Simulation summary

ensemble Monte Carlo (on r2SCAN's valleys corrected by HSE06, with an input set by hand) run on As2 Be1 Ge1 in I-42d, bands: hse06, direction: fastest, kelvin: 300, field: 100, length: 50, height: 0.6 (remark: with an input chosen by hand) finished: electron mobility parallel to the electric field (Monte Carlo) = 650 cm² V⁻¹ s⁻¹
ensemble Monte Carlo (on r2SCAN's valleys corrected by HSE06) run on iridarsenite (IrAs2) finished: electron mobility parallel to the electric field (Monte Carlo) = 16 cm² V⁻¹ s⁻¹, average electron energy at 100 kV/cm = 0.048 eV, average electron transit velocity for the first 50 nm traveled in a 100 kV/cm field = 0.13 10⁷ cm/s, electron drift velocity v_d at E = 100 kV/cm = 0.13 10⁷ cm/s
ensemble Monte Carlo (on r2SCAN's valleys corrected by HSE06) run on AlSiTe in R-3m finished: electron mobility parallel to the electric field (Monte Carlo) = 39 cm² V⁻¹ s⁻¹, average electron energy at 20 kV/cm = 0.040 eV, average electron transit velocity for the first 50 nm traveled in a 20 kV/cm field = 0.07 10⁷ cm/s, electron drift velocity v_d at E = 20 kV/cm = 0.0735 10⁷ cm/s
ensemble Monte Carlo (on r2SCAN's valleys corrected by HSE06, with an input set by hand) run on chalcopyrite BeSnP2, bands: hse06, direction: fastest, kelvin: 300, field: 100, length: 50, height: 0.45 (remark: with an input chosen by hand) finished: electron mobility parallel to the electric field (Monte Carlo) = 500 cm² V⁻¹ s⁻¹
ensemble Monte Carlo (on r2SCAN's valleys corrected by HSE06, with an input set by hand) run on wolframite-type InNbO4, bands: hse06, direction: fastest, kelvin: 300, field: 300, length: 50, height: 0.6 (remark: with an input chosen by hand, with couplings borrowed from higher states) finished: electron mobility parallel to the electric field (Monte Carlo) = 37 cm² V⁻¹ s⁻¹
ensemble Monte Carlo (on r2SCAN's valleys corrected by HSE06) run on Ag1 Al3 As2 Te2 in Fmm2, bands: hse06, direction: fastest, kelvin: 300, field: 100, length: 50 (remark: with couplings borrowed from higher states) finished: electron mobility parallel to the electric field (Monte Carlo) = 990 cm² V⁻¹ s⁻¹
ensemble Monte Carlo (on r2SCAN's valleys corrected by HSE06) run on Ca1 Se2 Zn1 in Pmn21 finished: electron mobility parallel to the electric field (Monte Carlo) = 87 cm² V⁻¹ s⁻¹, average electron energy at 100 kV/cm = 0.078 eV, average electron transit velocity for the first 50 nm traveled in a 100 kV/cm field = 0.72 10⁷ cm/s, electron drift velocity v_d at E = 100 kV/cm = 0.76 10⁷ cm/s
ensemble Monte Carlo (on r2SCAN's valleys corrected by HSE06, with an input set by hand) run on Li2ThN2 in P-3m1, bands: hse06, direction: fastest, kelvin: 300, field: 100, length: 50, height: 1.0 (remark: with an input chosen by hand) finished: electron mobility parallel to the electric field (Monte Carlo) = 48 cm² V⁻¹ s⁻¹